Within r2SCAN+rVV10, the etch step (*Ge)2GeF2 + HF(g) → (*Ge)GeF3 + *GeH (HF breaking the Ge-Ge back bond; once the site has reacted with 1 HF) on Ge(100)-(2×1), with one H on each dimer atom (1.28 nm² cell) is found to have a change in the cell's outward dipole (at the transition state, from the surface before the step) of -0.11 e Å, a Hirshfeld charge of the reacting F atom (at the transition state) of -0.13 e, a Hirshfeld charge of the reacting H atom (at the transition state) of 0.04 e and a change in the cell's outward dipole (with the products adsorbed, from the surface before the step) of -0.14 e Å.
MeSH adsorbed on bare W(110) (coverage 0.88 per nm², reacted: split into CH3S (on W) and H (on W), 1 S-H bond opened) was studied in RPBE (remark: the same calculation in r2SCAN+rVV10 missed its lab check; other products may be lower), where its reactive adsorption energy from the gas (negative if exothermic) equals -2.50 eV.
a vacant O site with 2 N occupying 2 adjacent O sites, near the amorphous Al2O3/amorphous InGa3Zn2O8 interface (0.3 Å into the amorphous InGa3Zn2O8 from interface 1) was studied in HSE06 (remark: one site in one model), where its net spin moment (charge state -1) equals 1 μB and its largest Hirshfeld spin of one atom, on Zn (charge state -1) equals 0.28 μB.
Within ωB97X-D3(BJ), gaseous V(vinyl)Cl3⁻ (triplet, anion of: trichloro(vinyl)vanadium) is found to have a zero-point energy of 1.218 eV.
Within ωB97M-V//PBE0-D3(BJ), the gas-phase reaction BBr3(thf) → BBr3 + THF (thf: tetrahydrofuran) (remark: this method missed its lab check) is found to have a bond dissociation enthalpy at 298 K of 84.9 kJ/mol, a Gibbs energy of reaction at 298 K and 1 bar of 33 kJ/mol, a Gibbs energy of reaction at 500 K and 1 bar of -4 kJ/mol and a Gibbs energy of reaction at 700 K and 1 bar of -39 kJ/mol.
the gas-phase reaction AlH2Et → AlH + C2H6 was studied in ωB97M-V//PBE0-D3(BJ) (remark: not checked against measurements), where its reaction enthalpy at 298 K equals 98.8 kJ/mol, its Gibbs energy of reaction at 298 K and 1 bar equals 66 kJ/mol, its Gibbs energy of reaction at 500 K and 1 bar equals 43 kJ/mol and its Gibbs energy of reaction at 700 K and 1 bar equals 21 kJ/mol.
Within r2SCAN ΔSCF on r2SCAN+rVV10 geometries, a C atom (in C2HF3O2; bonded to 2 O and C, and to Si of the surface) of reacted CF3COOH (inserted into a surface Si-Si bond) on Si(100)-(2×1), with one OH and one H on each dimer, and every OH on the same side of the row (coverage 0.85 per nm²) (remark: not checked against measurements; other products may be lower) is found to have a core-level C 1s binding-energy shift (relative to C bonded to 2 O and C in gaseous CF3COOH) of -4.11 eV, an initial-state part of the C 1s shift (relative to C bonded to 2 O and C in gaseous CF3COOH) of -1.11 eV and a final-state (screening) part of the C 1s shift (relative to C bonded to 2 O and C in gaseous CF3COOH) of -3.00 eV.
Within LDA, polar orthorhombic (Pca21) HfO2 with Pr on 6.25% of the cation sites and compensating vacancies on 1.56% of the O sites (stress-free, one quasi-random Hf30Pr2O63 cell) (remark: not checked against measurements) is found to have a Hill bulk modulus of 221 GPa and a Hill shear modulus of 108 GPa.
NH adsorbed on a bare anatase TiO2(101) slab (coverage 0.86 per nm², intact) was studied in ωB97M-V//r2SCAN+rVV10 (remark: not checked against measurements; a bond of the surface opens), where its adsorption energy (negative if bound) equals -1.80 eV.
Within PBE0-D3(BJ)//ωB97X-D3(BJ), gaseous IrFCl2⁻ (doublet, anion of: dichlorofluoroiridium) is found to have an electronic energy of the quartet relative to the doublet of 0.12 eV.
The reaction Si-N + H2 → Si-H + H-N of one molecule with one Si-N bond in amorphous Si3N4 network (at one 1.79 Å bond picked for a low transition state, with the attacked Si bonded to 4 N, and the leaving N to 3 Si at angles of 108° and 123° to the bond) was studied in transition-state theory on r2SCAN+rVV10 (remark: not checked against measurements; a learned potential made the glass; other bonds change too; no tunnelling or back reaction), where its log10 of the prefactor in s⁻¹ (including the zero-point term, 900 °C) equals 12.7.
An O atom (bonded to 1 In and 2 Zn; 3.18 Å from the defect) at interstitial H (charge +1; as a hydroxyl; nearest metals Zn at 2.5 Å, In at 2.6 Å, In at 2.7 Å, In at 3.1 Å and Ga at 3.2 Å) in amorphous oxide with a metal composition of In:Ga:Zn = 5:1:6 was studied in r2SCAN (remark: not checked against measurements; a learned potential made the glass; without the cell's charged background, about 0.2 eV higher per unit of positive charge; with the core hole its sign may differ), where its initial-state O 1s binding-energy shift (relative to its element's mean in the defect-free film) equals -0.27 eV and its initial-state O 1s binding-energy shift (relative to the same atom without the defect) equals 0.14 eV.
Within scalar-relativistic CCSD(T), the Ne + Si system (two neutral atoms in free space) (lowest electronic state found, relative to the separate atoms) (remark: not checked against measurements) is found to have an interaction energy (1.4 Å apart) of 5.217 eV, an interaction energy (1.5 Å apart) of 3.617 eV, an interaction energy (1.6 Å apart) of 2.563 eV, an interaction energy (1.8 Å apart) of 1.335 eV, an interaction energy (2 Å apart) of 0.700 eV and an interaction energy (2.2 Å apart) of 0.355 eV.
Within ωB97M-V//ωB97X-D3(BJ), gaseous W(OSiCl(OSiH3)2)Cl4 is found to have a ground-state spin multiplicity of 2.
Within B2GP-PLYP-D3(BJ)//ωB97X-D3(BJ), the gas-phase ion-pair formation e⁻ + GaEt → Ga⁺ + C2H5⁻ + e⁻ (remark: not checked against measurements) is found to have a thermochemical threshold energy at 0 K of 8.69 eV.
Within r2SCAN+rVV10, (benzene)(1,3-cyclohexadiene)ruthenium adsorbed on bare Mo(110) (1.12 nm² cell) (remark: crowded by its periodic images; the adsorbed molecule has a nearly broken bond) is found to have a change in the cell's dipole moment on adsorption (positive if its positive end points outward) of 0.71 e Å, a change in work function on adsorption of -1.20 eV, a zero-point correction to the adsorption energy of -0.20 eV and a harmonic entropy of adsorption (250 °C, 1 bar) of -221 J/(mol K).
e + Co(SiH3)(CO)4 → SiH3 + Co(CO)4+ + 2e (dissociative ionization, gas phase) was studied in PBE0-D3(BJ)//ωB97X-D3(BJ) (remark: not checked against measurements; the double hybrid and the other functionals disagree; a ground state's spin is unsure), where its thermochemical threshold energy at 0 K equals 9.71 eV.
the gas-phase dissociative ionization e⁻ + Mo(dmae)2 → Mo(dmae)⁺ + dmae + 2 e⁻ (dmae: 2-dimethylaminoethoxo) was studied in r2SCAN-D4//ωB97X-D3(BJ) (remark: not checked against measurements; a ground state's spin is unsure), where its thermochemical threshold energy at 0 K equals 10.02 eV.
An O atom (neighbours Ga at 1.84 Å (which has 4 O), Zn at 1.93 Å (4 O), Zn at 2.05 Å (4 O); 2.95 Å from the defect) at an O vacancy (charge 0; the missing O was bonded to 1 Ga and 3 Zn; nearest metals Zn at 1.7 Å, Zn at 1.8 Å, Ga at 1.8 Å, Zn at 2.6 Å and In at 3.4 Å) in amorphous form of InGaZnO4 (1 eV broadening, energy scale calibrated to ZnO's measured peak) was studied in LAK with a full core hole on r2SCAN geometries (remark: such values missed their lab check; a learned potential made the glass), where its onset of the O K-edge absorption (where the cross-section reaches 0.25 Mb) equals 532.28 eV, its centroid of the O K-edge absorption (over 528 to 548 eV) equals 538.30 eV, its peak energy of the O K-edge absorption (1st of 4 peaks) equals 534.4 eV, its peak energy of the O K-edge absorption (2nd of 4 peaks) equals 536.3 eV, its peak energy of the O K-edge absorption (3rd of 4 peaks) equals 538.3 eV and its peak energy of the O K-edge absorption (4th of 4 peaks) equals 543.9 eV.
e + HfF2(NH3) → NH3 + HfF2+ + 2e (dissociative ionization, gas phase) was studied in r2SCAN-D4//ωB97X-D3(BJ) (remark: not checked against measurements; the spin-orbit correction may lower a closed shell slightly too much), where its thermochemical threshold energy at 0 K equals 8.46 eV.
Within DLPNO-CCSD(T)/CBS//B3LYP-D4 plus ωB97M-V/SMD solvation, Si cluster model Si(SiH3)F2-SiH3 undergoing Si-Si oxidation by aqueous peroxyacetic acid (3 further explicit waters, etchant at 1 mol/L, multistep oxidation) (remark: this method missed its lab check) is found to have a Gibbs energy barrier at 25 °C (largest rise from the reactants or any minimum reached first) of 60.0 kJ/mol and a log10 of the Eyring rate per bond in s⁻¹ (25 °C, 1 mol/L of etchant) of 2.3.
Within HSE06, an interstitial N atom in 4H-SiC (in its lowest form at each charge) (remark: not checked against measurements) is found to have a change in formation energy at a hydrostatic volume change of -1.5% (charge 0) of 248 meV, a change in formation energy at a hydrostatic volume change of +1.5% (charge 0) of -240 meV, a change in formation energy at -2% biaxial strain in the (001) plane (charge 0) of 640 meV, a change in formation energy at +2% biaxial strain in the (001) plane (charge 0) of -657 meV, a change in formation energy at -1% strain under uniaxial stress along [100] in the most favourable orientation (charge 0) of 19 meV and a change in formation energy at +1% strain under uniaxial stress along [100] in the most favourable orientation (charge 0) of -188 meV.
A C atom (in C4H12N, which has no bond to the surface; bonded to 2 H, N and C; one of 2 alike) of reacted HNEt2 (turned into C4H12N (with H from the slab, with no bond to the surface)) on amorphous SiO2 surface with OH at an areal density of 4.1 nm⁻² (coverage 0.69 per nm²) was studied in HSE06 ΔSCF on r2SCAN+rVV10 geometries (remark: its lab check passed, but had no case like this; one small patch, and a learned potential made the glass; the surface is metastable, as it has a lower form; other products may be lower), where its core-level C 1s binding energy (from the vacuum level of the adsorbate-free surface, calibrated to one measured line) equals 292.29 eV.
C on the O site in beta-Ga2O3 (on the O site with 3 Ga neighbours at a mean 1.87 Å, net spin 1 μB at charge +1 and 0 μB at charge 0) was studied in HSE06 + one-dimensional multiphonon theory (remark: one charge is never the lowest (negative U); the host also self-traps holes; from an extrapolated curve; depends on where the coupling is taken; such values missed their lab check badly, and real capture can be far faster), where its direct multiphonon capture cross-section at 300 K (hole capture at charge 0) equals 1.2e-16 cm², its direct multiphonon capture cross-section at 150 K (hole capture at charge 0) equals 1.1e-16 cm², its direct multiphonon capture cross-section at 450 K (hole capture at charge 0) equals 1.6e-16 cm², its direct multiphonon capture coefficient at 300 K (hole capture at charge 0) equals 7.4e-10 cm³/s and its activation energy of the capture cross-section near 300 K (hole capture at charge 0) equals 0.01 eV.